Computed values

## baddeleyite-type TiO2 (P2_1/c), uniaxially strained by +3% along [010], zero transverse strain
mBEEF results
remark: doubtful
m_e*: 1.86 m₀
measured: unstrained TiO2 (anatase, I41/amd): electron mass 1 m_e (single crystal)